Simulation summary

When Al2Ge2O7 in C2/c is calculated with r2SCAN, the average atomic basin volume of aluminum from Bader analysis is 3.4 Å³, the average atomic basin volume of germanium from Bader analysis is 7.3 Å³ and the average atomic basin volume of oxygen from Bader analysis is 14.9 Å³.